Calculated properties

Cs2Li3GaO4 (Ibam) by HSE06 => calculated least direct gap 5.54 eV
Li2AgSb (F-43m) by HSE06 => calculated least direct gap 0.84 eV, density 5.59 g/cm³, energy above competing phases -37 meV/atom
BaPdS2 (Cmcm) by HSE06 => calculated least direct gap 1.16 eV
NiTeS (P21) by HSE06 => calculated least direct gap 0.90 eV